First-principles data

Compound	Symmetry	System	Theory	Remark	Result
Hf3Ag4Ga4	Immm, No. 71	-	r2SCAN	-	ΔHf -0.2 eV per atom
Cd2SnSiN4(010)	Pmn2_1, No. 31	-	r2SCAN	on (010), O next to Cd, H to N	E_ads(dissociated H2O, adjacent fragments, r2SCAN) -2.15 eV
Fe8Al3	C2/m, No. 12	-	r2SCAN	-	ΔHf -0.2 eV per atom
MnCo4Ge6	P-3m1, No. 164	NM calculation	r2SCAN	-	calculated energy band gap 0.0 eV
Ca3AsN(121)	Pnma, No. 62	-	r2SCAN	-	surface energy 0.9 J m-2
ZrSnSe3	Pnma	-	HSE06+D3	-	net spin moment 0.0 Bohr magnetons per atom
ordered inverse spinel dizinc stannate	P4_122, No. 91	-	a fit to the RPA's screening (on r2SCAN's bands)	-	range-separation parameter of the model dielectric function 1.43 Å⁻¹
Ti3SnC2(10-10)	P6_3/mmc, No. 194	-	LDA	-	vacuum work function 4.2 eV